First-principles data

Q: What does harmonic transition-state theory on optB88-vdW//rev-vdW-DF2 give for the reaction HI* → H* + I* on Ir(111) precovered with 7.8 CO per nm² (1.03 nm² cell) (remark: the same calculation in rev-vdW-DF2 missed its lab check on clean surfaces' barriers; the layer rearranges into a higher form than its reference, and a lower one may exist; an adsorbed state may be short-lived; the saddle is mainly another motion than the bond's breaking)?
A: The log10 of the forward rate constant in s⁻¹ at 200 °C is 11.7, the log10 of the forward rate constant in s⁻¹ at 300 °C is 11.9 and the log10 of the forward rate constant in s⁻¹ at 400 °C is 12.0.

Task: estimate the harmonic transition-state theory on optB88-vdW//rev-vdW-DF2 result for the reaction Cu(CF3C(O)CC(CF3)O)(cod)* → Cu(cod)* + CF3C(O)CC(CF3)O* on Al/Cu-terminated η2-CuAl(001) (axes b < c < a) (cod: 1,5-cyclooctadiene) (remark: the same calculation in rev-vdW-DF2 missed its lab check on barriers).
Answer: log10 of the forward rate constant in s⁻¹ at 200 °C 10.2, log10 of the forward rate constant in s⁻¹ at 300 °C 10.6, log10 of the forward rate constant in s⁻¹ at 400 °C 11.0 and log10 of the reverse rate coefficient in s⁻¹ per surface site at 300 °C, for unit coverages of the reacting species 4.5

Q: What does harmonic transition-state theory on r2SCAN+rVV10//rev-vdW-DF2 give for the reaction AlCpI2* → AlCpI* + I* on Al-terminated Ni2Al3(10-11) (remark: the same calculation in rev-vdW-DF2 missed its lab check on barriers; an adsorbate's ring lies on the surface, and has nearly left its metal)?
A: The log10 of the forward rate constant in s⁻¹ at 200 °C is 11.2, the log10 of the forward rate constant in s⁻¹ at 300 °C is 11.5 and the log10 of the forward rate constant in s⁻¹ at 400 °C is 11.8.

Q: What does harmonic transition-state theory on rev-vdW-DF2 give for H elimination from adsorbed Rh(hfac)(CO)2, Rh(hfac)(CO)2* → Rh(CF3C(O)CC(CF3)O)(CO)2* + H*, on Rh(211) at a CH3 precoverage of 5.6 nm⁻² (1.78 nm² cell, hfac: hexafluoroacetylacetonate) (remark: this method missed its lab check on clean surfaces' barriers; may be too fast, as any rise to the separated fragments isn't counted)?
A: The log10 of the forward rate constant in s⁻¹ at 200 °C is 2.8, the log10 of the forward rate constant in s⁻¹ at 300 °C is 4.4, the log10 of the forward rate constant in s⁻¹ at 400 °C is 5.6 and the log10 of the reactive sticking coefficient at 300 °C, neglecting site blocking by the layer is 0.0.